Computed values

Calculations on tausonite (strontium titanate) with RPBE yield a lowest optical phonon frequency at Γ (imaginary shown as negative) of -176.2 cm⁻¹.

Calculations on YAlO3 (yttrium orthoaluminate) (space group R32, no. 155) (+1.2% uniaxial strain along [1-100]) with MACE-MPA-0 (machine-learned potential) yield a lowest optical phonon frequency at Γ (imaginary shown as negative) of 127.0 cm⁻¹.